Calculated properties

r2SCAN predicts that Sn4P3 (space group R-3m) has an absorptive part of the interband relative permittivity at 0.5 eV of 22, an absorptive part of the interband relative permittivity at 0.75 eV of 15, an absorptive part of the interband relative permittivity at 1 eV of 20, an absorptive part of the interband relative permittivity at 1.25 eV of 37, an absorptive part of the interband relative permittivity at 1.5 eV of 51 and an absorptive part of the interband relative permittivity at 2 eV of 50.

r2SCAN predicts that Li2AuGa (space group F-43m) has an absorptive part of the interband relative permittivity at 3 eV of 1.4 and an absorptive part of the interband relative permittivity at 5 eV of 9.8.

r2SCAN predicts that Zr6RhAl2 (space group P-62m) has an absorptive part of the interband relative permittivity at 0.5 eV of 55, an absorptive part of the interband relative permittivity at 0.75 eV of 36, an absorptive part of the interband relative permittivity at 1 eV of 26, an absorptive part of the interband relative permittivity at 1.25 eV of 22, an absorptive part of the interband relative permittivity at 1.5 eV of 23 and an absorptive part of the interband relative permittivity at 2 eV of 23.

r2SCAN+rVV10 gives As2 Au1 Ba2 Pt1 (space group No. 187) an absorptive part of the interband relative permittivity at 0.5 eV of 3.4, an absorptive part of the interband relative permittivity at 0.75 eV of 11, an absorptive part of the interband relative permittivity at 1 eV of 9.2, an absorptive part of the interband relative permittivity at 1.25 eV of 18, an absorptive part of the interband relative permittivity at 1.5 eV of 15 and an absorptive part of the interband relative permittivity at 2 eV of 9.1.

r2SCAN gives Ag3 Al1 In4 La2 (space group No. 115) an absorptive part of the interband relative permittivity at 0.5 eV of 68, an absorptive part of the interband relative permittivity at 0.75 eV of 32, an absorptive part of the interband relative permittivity at 1 eV of 20, an absorptive part of the interband relative permittivity at 1.25 eV of 20, an absorptive part of the interband relative permittivity at 1.5 eV of 25 and an absorptive part of the interband relative permittivity at 2 eV of 16.

r2SCAN predicts that Co1 Sc2 Zn1 (space group No. 123) has an absorptive part of the interband relative permittivity at 0.5 eV of 40, an absorptive part of the interband relative permittivity at 0.75 eV of 40, an absorptive part of the interband relative permittivity at 1 eV of 19, an absorptive part of the interband relative permittivity at 1.25 eV of 14, an absorptive part of the interband relative permittivity at 1.5 eV of 13 and an absorptive part of the interband relative permittivity at 2 eV of 13.

r2SCAN predicts that Sr2NiPdP2 (space group P-6m2) has an absorptive part of the interband relative permittivity at 3 eV of 4.6 and an absorptive part of the interband relative permittivity at 5 eV of 4.9.

r2SCAN predicts that Ag1 Al1 Zr6 (space group No. 139) has an absorptive part of the interband relative permittivity at 3 eV of 14 and an absorptive part of the interband relative permittivity at 5 eV of 8.3.